Y$_{6}$GaC$_{2}$Pb [#123] by PBE => D(E$_{F}$) 0.316 states/eV per atom
In2SbBi [P4mm], at 3 GPa by LDA (remark: doubtful) => D(E$_{F}$) 0.325 states/eV per atom, average Fermi velocity 6.986 10⁵ m/s
Mo [Fm-3m] by optB88-vdW => D(E$_{F}$) 1.254 states/eV per atom, average Fermi velocity 5.437 10⁵ m/s, energy relative to bcc 412.1 meV atom⁻¹
Co$_{2}$Cu$_{2}$InAl [#187] by PBE => D(E$_{F}$) 0.525 states/eV per atom, spin polarisation of the electronic states near the Fermi level -18.20 %, maximum local spin moment 1.053 μ_B
Ti6BSi2 [P-62m], +4.5% shear strain between [1-100] and [0001] by AM05 => D(E$_{F}$) 0.620 states/eV per atom
PbRuO$_{3}$ [#221], 7.5 GPa by PBE => D(E$_{F}$) 0.537 states/eV per atom, spin polarisation of the electronic states near the Fermi level -8.53 %, maximum local spin moment 1.033 μ_B
BaGe [#63], +1% uniaxial deformation along [001] by PBE => D(E$_{F}$) 0.326 states/eV per atom, uniaxial stress (tension positive) 0.546 GPa
ZrMoP [#189], ε$_{biax}$ = -1.6% in the (0001) plane by PBE => D(E$_{F}$) 0.483 states/eV per atom
MnWCoNi [#69], ε$_{biax}$ = +1.5% in the (001) plane by vdW-DF-cx => D(E$_{F}$) 1.284 states/eV per atom
ordered Sn$_{0.5}$Ge$_{0.5}$ [#194] by PBE (remark: doubtful) => D(E$_{F}$) 0.465 states/eV per atom, average Fermi velocity 10.39 10⁵ m/s
Cs$_{2}$CrCl$_{4}$ [#139], ε$_{biax}$ = +1% in the (001) plane by PBEsol => D(E$_{F}$) 0.118 states/eV per atom, spin polarisation of the electronic states near the Fermi level 100 %, maximum local spin moment 3.631 μ_B, strain energy per atom 0.676 meV atom⁻¹, mean biaxial stress (tension positive) 0.482 GPa
TiCu [#187] by PBEsol => D(E$_{F}$) 1.100 states/eV per atom, average Fermi velocity 2.935 10⁵ m/s
Nb by revPBE => D(E$_{F}$) 1.561 states/eV per atom, average Fermi velocity 5.679 10⁵ m/s
rocksalt SiC [#225] by PBE => D(E$_{F}$) 0.163 states/eV per atom, average Fermi velocity 4.834 10⁵ m/s, shear modulus (VRH average) 197.2 GPa, VRH Young's modulus 467.1 GPa, ΔE (vs. R3m phase) 737.7 meV atom⁻¹, isotropic Poisson ratio (VRH) 0.184 [observed: SiC (phase not stated): shear modulus 179 GPa (ceramic, armour-grade tile, density 3.152 g/cm3, ultrasonic); SiC (α, P63mc): Young's modulus 430 GPa (ceramic, extrapolated to zero porosity), Poisson's ratio 0.168]
cubic TaC, +0.75% uniaxial deformation along [111] by PBE => D(E$_{F}$) 0.322 states/eV per atom, average Fermi velocity 9.581 10⁵ m/s, uniaxial stress (tension positive) 3.188 GPa
Tl5Ga3 [C2/m] by PBEsol => D(E$_{F}$) 0.506 states/eV per atom
ZrNbC2 [R-3m], -1.5% uniaxial strain along [0001] by PBE => D(E$_{F}$) 0.318 states/eV per atom, average Fermi velocity 6.675 10⁵ m/s, strain energy per atom 3.750 meV atom⁻¹, uniaxial stress (tension positive) -6.372 GPa
TiV$_{3}$O$_{6}$ [#146] by vdW-DF-cx => D(E$_{F}$) 0.577 states/eV per atom, spin polarisation of the electronic states near the Fermi level 37.51 %, maximum local spin moment 1.490 μ_B
SnReS$_{2}$Se$_{2}$ [#156] by r²SCAN+rVV10 => D(E$_{F}$) 0.395 states/eV per atom
Cd$_{3}$SeTe$_{2}$ [#187] by LDA => D(E$_{F}$) 0.336 states/eV per atom
Cu, +2% uniaxial deformation along [111] by PBE+rVV10L => D(E$_{F}$) 0.305 states/eV per atom, average Fermi velocity 10.88 10⁵ m/s, strain energy per atom 2.682 meV atom⁻¹, uniaxial stress (tension positive) 3.598 GPa
Ni$_{6}$BGa$_{2}$ [#189] by rVV10 => D(E$_{F}$) 0.670 states/eV per atom
ordered NiGe$_{0.5}$Si$_{0.5}$ [#26] by RPBE => D(E$_{F}$) 0.283 states/eV per atom
Cs$_{2}$HgBiF$_{6}$ [#225] by PBEsol => D(E$_{F}$) 0.345 states/eV per atom